Computed values

HSE06 on r2SCAN+rVV10 geometries gives ZrO2 in the tetragonal P42/nmc phase with 12.5% lanthanum and 6.25% tungsten substitution on the cation sublattice (zero pressure, one Zr26La4W2O64 SQS) (remark: not checked against measurements; the tetragonal cell is distorted, and is tetragonal only on average) a calculated band-gap energy (counting any defect levels) of 4.41 eV. hybrid DFT (HSE06) predicts that monoclinic (P21/c) Hf0.25Zr0.75O2 with Sr on 6.25% of the cation sites and compensating vacancies on 3.12% of the O sites (stress-free, one quasi-random Zr23Hf7Sr2O62 cell) (remark: not checked against measurements) has a calculated band-gap energy (counting any defect levels) of 5.27 eV. HSE06 on r2SCAN+rVV10 geometries gives non-polar orthorhombic (Pbcn) HfO2 with Y on 6.25% of the cation sites and Ta on 6.25% of the cation sites (clamped to the polar phase's (001) plane at 0% biaxial strain, in its own lowest orientation, one quasi-random Hf28Y2Ta2O64 cell) (remark: not checked against measurements) a calculated band-gap energy (counting any defect levels) of 5.82 eV. HSE06 on r2SCAN+rVV10 geometries predicts that polar orthorhombic (Pca21) HfO2 with Sn on 6.25% of the cation sites ((111) film at -2% biaxial strain, one quasi-random Hf30Sn2O64 cell, lowest unconstrained path found for polarization reversal in 32 formula units) has a calculated band-gap energy (at the transition state) of 5.71 eV. HSE06 on r2SCAN+rVV10 geometries predicts that monoclinic (P21/c) Hf0.5Zr0.5O2 with Er on 6.25% of the cation sites and compensating vacancies on 1.56% of the O sites (clamped to the polar phase's (111) plane at +2% biaxial strain, in its own lowest orientation, one quasi-random Hf15Zr15Er2O63 cell) (remark: not checked against measurements; 4f levels left out) has a calculated band-gap energy (counting any defect levels) of 5.21 eV. DFT-LDA gives tetragonal (P42/nmc) HfO2:Sc with Sc at a cation-site fraction of 12.5% and compensating V_O at an O-site fraction of 3.12% (in-plane lattice fixed to the polar phase's (001) plane at -2% biaxial strain, most stable orientation of this phase, one Hf28Sc4O62 special quasirandom structure) (remark: not checked against measurements) a calculated band-gap energy (counting any defect levels) of 4.27 eV. DFT (r2SCAN) predicts that antipolar orthorhombic (Pbca) HfO2 with La on 12.5% of the cation sites and compensating vacancies on 3.12% of the O sites (clamped to the polar phase's (001) plane at -2% biaxial strain, in its own lowest orientation, one quasi-random Hf28La4O62 cell) (remark: not checked against measurements) has a calculated band-gap energy (counting any defect levels) of 4.40 eV. DFT (r2SCAN) predicts that the antipolar Pbca phase of ZrO2 with Ba and Ta substituted on 3.12% and 6.25% of the cation sites, respectively (zero pressure, one Zr29Ta2BaO64 SQS) (remark: not checked against measurements) has a calculated band-gap energy (counting any defect levels) of 3.67 eV. hybrid DFT (HSE06) gives tetragonal (P42/nmc) Hf0.5Zr0.5O2 with Al on 6.25% of the cation sites, Ti on 3.12% of the cation sites and compensating vacancies on 1.56% of the O sites (stress-free, one quasi-random Zr15Hf14Al2TiO63 cell) (remark: not checked against measurements; the tetragonal cell is distorted, and is tetragonal only on average) a calculated band-gap energy (counting any defect levels) of 5.00 eV. HSE06 on r2SCAN+rVV10 geometries gives Li-doped polar orthorhombic Hf0.5Zr0.5O2 (Pca2₁) with Li on 6.25% of cation sites and charge-compensating vacancies on 4.69% of O sites (zero stress, single Hf15Zr15Li2O61 SQS, homogeneous polarization switching via Pbcm, O ions crossing the cation planes) (remark: the polar phase is strongly distorted) a calculated band-gap energy (at the transition state) of 4.92 eV. HSE06 on r2SCAN+rVV10 geometries predicts that Ruddlesden-Popper Sr4Ti3O10 with Ti-site Zr substitution (x = 2/2 per formula unit) (minimum-energy configuration among those examined, no residual stress, sp. gr. P21/c) (remark: not checked against measurements; the Ruddlesden-Popper cell can't hold tilts that may lower it) has a calculated band-gap energy of 3.55 eV. HSE06 on r2SCAN+rVV10 geometries predicts that polar orthorhombic (Pca21) ZrO2 with uncompensated vacancies on 3.12% of the O sites (clamped to the polar phase's (111) plane at -2% biaxial strain, in its own lowest orientation, Zr32O62 cell) (remark: not checked against measurements) has a calculated band-gap energy (counting any defect levels) of 2.29 eV. HSE06 on r2SCAN+rVV10 geometries predicts that rhombohedrally stacked bilayer WGe2N4 (AbBcBbA–BcCaCcB) (stacking order: bottom → top, anions: uppercase) (remark: not checked against measurements) has a calculated band-gap energy of 1.58 eV. r2SCAN+rVV10 gives layered hexagonal (held flat) Al0.75Sc0.25N with Mg on 8.33% of the cation sites and Si on 8.33% of the cation sites (stress-free, one quasi-random Al28Sc12Si4Mg4N48 cell) (remark: the same calculation in HSE06 missed its lab check) a calculated band-gap energy (counting any defect levels) of 2.25 eV. HSE06 on r2SCAN+rVV10 geometries predicts that ZnO:S (wurtzite, 2.08% of anion sites substituted) (free of stress, Zn48O47S per cell, coherent 180° polarization switching through the hexagonal layered form) has a calculated band-gap energy (at the transition state) of 2.43 eV. HSE06 on r2SCAN+rVV10 geometries gives Mg/Mo co-substituted wurtzite AlN with cation-site fractions of 6.25% Mg and 2.08% Mo (cell relaxed to zero stress, single Al44Mg3MoN48 SQS, lowest-energy polarization inversion path found with no imposed uniformity, 48 f.u.) a calculated band-gap energy (at the transition state) of 2.33 eV. r2SCAN+rVV10 gives Tm-doped orthorhombic Pbcn HfO2 with 6.25% of cation sites doped and charge-compensating O vacancies on 1.56% of O sites (zero pressure, one Hf30Tm2O63 SQS) (remark: not checked against measurements; 4f levels left out) a calculated band-gap energy (counting any defect levels) of 3.89 eV. HSE06 on r2SCAN+rVV10 geometries predicts that C-substituted m-phase HfO2 (P21/c) with an anion-site C fraction of 3.12% and a compensating O-vacancy fraction of 3.12% (unstrained Hf32C2O60 supercell) (remark: not checked against measurements) has a calculated band-gap energy (counting any defect levels) of 3.60 eV. r2SCAN+rVV10 predicts that zinc-blende-type Zn0.67Mg0.33O alloyed with La, with cation-site fractions of 4.17% La and 2.08% compensating vacancies (zero pressure, one Zn29Mg16La2O48 SQS) (remark: the same calculation in HSE06 missed its lab check) has a calculated band-gap energy (counting any defect levels) of 2.07 eV. HSE06 on r2SCAN+rVV10 geometries gives polar orthorhombic (Pca21) Hf0.5Zr0.5O2 with Lu on 6.25% of the cation sites and compensating vacancies on 1.56% of the O sites ((001) film at -2% biaxial strain, one quasi-random Hf15Zr15Lu2O63 cell, uniform polarization reversal with the polar and spacer layers swapping roles) a calculated band-gap energy (at the transition state) of 5.22 eV. r2SCAN+rVV10 predicts that a rocksalt (RS) Al0.75Sc0.25N supercell with substitutional doping of 4.17 Si per 100 cations and 4.17 C per 100 anions (zero pressure, one Al34Sc12Si2C2N46 SQS) (remark: the same calculation in HSE06 missed its lab check) has a calculated band-gap energy (counting any defect levels) of 1.89 eV. HSE06 on r2SCAN+rVV10 geometries gives antipolar orthorhombic (Pbca) HfO2 with Sc on 6.25% of the cation sites and W on 3.12% of the cation sites (stress-free, one quasi-random Hf29Sc2WO64 cell) (remark: not checked against measurements) a calculated band-gap energy (counting any defect levels) of 3.98 eV. DFT (PBEsol) gives Ca/Si co-doped rocksalt Al0.75Sc0.25N with 2.08% Ca and 2.08% Si on the cation sites (zero pressure, one Al34Sc12SiCaN48 SQS) (remark: the same calculation in HSE06 missed its lab check) a calculated band-gap energy (counting any defect levels) of 1.46 eV. HSE06 on r2SCAN+rVV10 geometries predicts that rock-salt CaO with 1 Mg for Ca in 16 formula units (stress-free, space group Im-3m) (remark: not checked against measurements) has a calculated band-gap energy of 5.43 eV.